ordered Ta0.5Nb0.5C (space group #166) was studied in the RPA on two polymorphs (on r²SCAN's orbitals), where its energy above the other polymorph in the random phase approximation equals 12 meV atom⁻¹.
Ni2Si (space group Pnma) was studied in the RPA on two polymorphs (on r²SCAN's orbitals), where its energy above the other polymorph in the random phase approximation equals -4 meV atom⁻¹.